Simulation summary

When the reaction NH2* + aniline → NHPh* + NH3 on Si(100)(2×1) saturated with one NH2/H pair per dimer (all NH2 on one side of the row) (10 Pa gas pressure, 1.18 nm² cell) is calculated with transition-state theory on optB88-vdW//r2SCAN+rVV10 (remark: not checked against measurements; with estimated vibrations), the log10 k_des (k_des in s⁻¹) for the gaseous product at 250 °C is 12.9.

When the conversion of adsorbed ScCl2 and adsorbed hydrogen into adsorbed ScCl and adsorbed HCl on Al/Sc-terminated Al3Sc(111) is calculated with harmonic transition-state theory on r2SCAN+rVV10//rev-vdW-DF2 (remark: the same calculation in rev-vdW-DF2 missed its lab check on barriers; only an estimate, as no saddle converged), the log10 of the forward rate constant in site⁻¹ s⁻¹ at 200 °C and unit coverages is -17.8, the log10 of the forward rate constant in site⁻¹ s⁻¹ at 300 °C and unit coverages is -12.1, the log10 of the forward rate constant in site⁻¹ s⁻¹ at 400 °C and unit coverages is -8.0 and the log10 of the reverse rate constant in s⁻¹ at 300 °C, per site at unit coverages is 10.9.

We ran RPBE//rev-vdW-DF2 on the reaction MoF4* → MoF3* + F* on Si-terminated Mo5Si3(110) (remark: the saddle is mainly another motion than the bond's breaking; further bonds break past the saddle) and found that its forward barrier E_a,fwd, referenced to the adsorbed reactant is 0.20 eV.

We ran r2SCAN+rVV10 on atomic O adsorbed on chlorinated α-Al2O3(0001), with 5.1 terminal Cl and 5.1 bridging OH per nm² (surface coverage 0.73 /nm²) (remark: not checked against measurements; at best metastable, as a reacted form is lower in r2SCAN+rVV10; a bond of the surface opens) and found that its E_slab+ads − E_slab − E_ads,free is -1.71 eV and its adsorption energy using one-half the total energy of free O2 as the zero is 1.12 eV.

When sub-stoichiometric tetragonal Hf0.75Zr0.25O2 (P42/nmc) with 4.69% uncompensated vacancies on O sites (0 GPa, Hf24Zr8O61 quasirandom supercell, single configuration) is calculated with r2SCAN+rVV10, the Z*(Hf), mean is 5.38 e, the Z*(Zr), mean is 4.64 e and the Z*(O), mean is -2.72 e.

We ran r2SCAN+rVV10 on the reaction [C6H4N3]* + RuO4 → [C6H4N3]O2RuO2* at a full inhibitor layer of benzotriazole (bound by benzotriazole + OH* → C6H4N3* + H2O; 2.1 per nm²) on amorphous SiO2 with 4.1 OH per nm² (1.45 nm² cell) (remark: not checked against measurements; one patch of a glass that a learned potential made; the slab has a lower form) and found that its apparent activation energy relative to the separated reactants is 0.09 eV, its transition-state energy relative to the adsorbed state is 0.73 eV and its reaction energy before product desorption, relative to the separated reactants is -0.96 eV.

We ran r2SCAN on r2SCAN+rVV10 geometries on a C atom (in CH4, which has no bond to the surface; bonded to 4 H) of reacted CH3 (turned into CH4 (with H from the slab, with no bond to the surface)) on 1 ML H(fcc)/Ru(0001) (at a coverage of 0.99/nm²) (remark: other products may be lower) and found that its Bader effective charge of carbon in the ground state is -0.08 e, its Bader charge on core-ionised C, counting the hole's positive charge is -1.15 e and its core-hole-induced increase in the adsorbate's Bader electron count (overestimates CT) is 0.13.

We ran HSE06 on N on O's site in amorphous In-Zn oxide (In:Zn = 1:2) (mean over sites) (remark: a learned potential made the glass; not checked against measurements, and a related check on crystals missed; a single hole may be bound too weakly) and found that its (0/1+) thermodynamic transition level below the conduction band edge is 0.38 eV, its (1-/0) thermodynamic transition level below the conduction band edge is 0.61 eV, its (0/1+) thermodynamic transition level above the valence band edge is 1.69 eV and its (1-/0) thermodynamic transition level above the valence band edge is 1.45 eV.

We ran r2SCAN+rVV10 on the 180° domain wall on (11-20) in wurtzite GaN (the armchair inversion boundary, at +2% biaxial strain across the polar axis) (remark: this method missed its lab check) and found that its domain-wall expansion (wall-normal) is 6 pm.

We ran HSE06 on the As_Si–F_i pair in 4H-SiC (charge-state-specific ground-state geometry) (remark: the pair may not be bound; not checked against measurements) and found that its shift of the defect formation energy on -1.5% hydrostatic volume change, q = +2, Fermi level pinned at the valence band maximum is 264 meV, its shift of the defect formation energy on +1.5% hydrostatic volume change, q = +2, Fermi level pinned at the valence band maximum is -256 meV, its ΔE_form (-2% biaxial strain, (001) plane, q = +2, E_F at VBM) is 400 meV, its ΔE_form (+2% biaxial strain, (001) plane, q = +2, E_F at VBM) is -42 meV, its strain-induced shift in formation energy for the lowest-energy defect orientation, uniaxial stress along [100], -1% strain, q = +2, E_F = E_VBM is 180 meV and its strain-induced shift in formation energy for the lowest-energy defect orientation, uniaxial stress along [100], +1% strain, q = +2, E_F = E_VBM is 25 meV.

When the ligand transfer F* + HCl → Cl* + HF, which hands Cl to a top Zr atom (originally bonded to 5 F and 3 O) on fluorinated monoclinic ZrO2(-111), with 18.0 F per nm² (1.33 nm² cell) is calculated with ωB97M-V//r2SCAN+rVV10 (remark: not checked against measurements; the starting site has a lower form; the surface is metastable, as it has a lower form), the E_ads before reaction (negative = bound) is -0.38 eV.

When wurtzite AlN with Sc on an Al site paired with a vacant N site at the 180° domain wall on (21-30) (IDB* wall with one kink per 2.5 unit cells, moving by kink propagation, q = +1, defect sites (0.333, 0.667, 0) and (0.333, 0.667, 0.5) in the non-polar parent cell, wall area per defect 82 Å²) is calculated with r2SCAN+rVV10, the shortest Sc bond length at the most stable site at the domain wall is 2.00 Å, the Sc Bader charge at the energetically favoured wall site is 1.85 e, the shortest scandium bond in the energetically preferred domain is 2.01 Å and the QTAIM (Bader) net charge of Sc in its favored domain is 1.80 e.

When the attack of HF2⁻ on SiF3-CH(SiH3)2 (a cluster representing SiC or SiCO) with Si–C cleavage in water (with 3 extra explicit water molecules and 1 M etchant, via an associative route) is calculated with ωB97M-V/SMD//B3LYP-D4 (remark: this method missed its lab check), the gas-phase electronic energy term in the Gibbs free energy barrier ΔG‡ at 25 °C is 183.9 kJ/mol, the ΔΔG‡_solv (continuum model, 25 °C) is -81.7 kJ/mol, the zero-point energy contribution to the Gibbs free energy of activation at 25 °C is -6.8 kJ/mol, the thermal enthalpy component of the free energy barrier at 25 °C is -4.1 kJ/mol and the entropic component of the activation free energy (−TΔS, 25 °C) is 11.7 kJ/mol.

We ran scalar-relativistic r2SCAN on an isolated pair of neutral Y and Mo atoms (lowest electronic state found, positive if the Mo end is positive) and found that its dipole moment at a separation of 0.7 Å is 0.02 D, its dipole moment at a separation of 0.8 Å is -0.33 D, its dipole moment at a separation of 0.9 Å is -0.20 D, its dipole moment at a separation of 1 Å is 0.08 D, its dipole moment at a separation of 1.1 Å is 0.18 D and its dipole moment at a separation of 1.2 Å is 0.11 D.

When beryllium-doped tetragonal HfO2 (space group P42/nmc) with Be on 9.38% of its cation sites and compensating vacancies on 4.69% of its O sites (0 GPa, Hf29Be3O61 quasirandom supercell, single configuration) is calculated with r2SCAN+rVV10 (remark: the tetragonal cell is distorted, and is tetragonal only on average), the V per cation is 32.92 Å^3.

When the reaction Zr(N(CH3)2)2* + H* → Zr(N(CH3)2)* + HN(CH3)2* on Si-terminated ZrSi2(021) (axes c < a < b) is calculated with optB88-vdW//rev-vdW-DF2 (remark: this method puts whole depositions too far uphill), the reaction energy at infinite separation of the adsorbed species is 0.54 eV.